Formula; Symmetry; Functional; Mixing energy relative to Ge and Sn in the Fd3̄m structure [meV atom⁻¹]
ordered Sn₀.₅Ge₀.₅; F4̄3m; PET-MAD-S 1.6 (machine-learned potential); 23.69